Computed values

Task: estimate the GGA-PBEsol result for InBN2 (R3m) (at 5 GPa).
Answer: directional harmonic mean hole mass ⟨1/m_h*⟩⁻¹ 0.363 m0

Task: estimate the GGA-PBEsol result for Zn3InAlO6 (R3m) (-3.6% uniaxial strain along [1-100]).
Answer: ΔE vs. the undeformed cell 6.989 meV/atom and σ_uniaxial (tensile > 0) -5.087 GPa